Computed values

formula  space group  system  functional  ²⁷Al C_Q [MHz]  ∫(ρ↑ − ρ↓) dV over the atom's Voronoi cell [electrons]
wurtzite AlN  P63mc  Hf on Al's site next to a vacancy of N, charge -1, spin 1/2, about C1 symmetry, nucleus: Al with 3 N at 1.93 to 1.96 Å, 2.84 Å from the atom with the most spin  PBEsol on HSE06 geometries  -5.22  0.139